When ScHf2Ir3 [P4/mmm] is calculated with hybrid DFT (HSE06) (remark: without LO-TO splitting), the ω_max(Γ) is 278 cm⁻¹.
When AlScN2 [R3m, no. 160] (external pressure of 6 GPa) is calculated with DFT (r2SCAN) (remark: without LO-TO splitting), the ω_max(Γ) is 737 cm⁻¹.